Calculated properties

Crystal  Symmetry  Functional  Bulk modulus [GPa]
Cu3Au-type Pt$_{3}$In  -  r²SCAN  220
trigonal TaNiB  P$\bar{3}$m1  r²SCAN  209
trigonal Sc$_{6}$ON$_{2}$  P$\bar{3}$m1  r²SCAN  102
orthorhombic DyScRu$_{2}$Os$_{2}$Si$_{2}$C$_{2}$  Amm2  r²SCAN  213
ZrTaN2  P63/mmc  r²SCAN  306
monoclinic Ti$_{14}$Sn$_{2}$O$_{3}$  C2/m  r²SCAN  140
cubic Fe$_{2}$Co$_{6}$H  Fm$\bar{3}$m  r²SCAN  195
triclinic BiIn$_{4}$Sb$_{3}$O$_{16}$  P$\bar{1}$  r²SCAN  180
tetragonal Ca(BF$_{4}$)$_{2}$ (calcium tetrafluoroborate)  I4$_{1}$/acd  r²SCAN  27
FeB-type YPt  Pnma  r²SCAN  111
tetragonal Hf$_{9}$CdSn$_{2}$  P4/mmm  GGA-PBEsol  117
HoNi₄Al  No. 65  r²SCAN  155